r²SCAN gives ZrNiSi2 [Pmn21] (+1.6% biaxial strain parallel to (001), zero out-of-plane strain) a calculated electronic band gap of 0.0 eV.
PBE+D3(BJ) predicts that SnZnO2 [P-4m2] has a density of electronic states g(E) within roughly 0.2 eV on either side of the Fermi level of 0.045 states/eV per atom.